Calculated properties

Task: estimate the PBEsol result for the (010) facet of monoclinic Pb3SnSSe3 [No. 8] (10.6 Å slab).
Answer: E_vac − E_VBM 4.4 eV

Task: estimate the PBEsol result for the (010) facet of orthorhombic AgTlS [No. 62] (4.3 Å slab).
Answer: E_vac − E_VBM 4.3 eV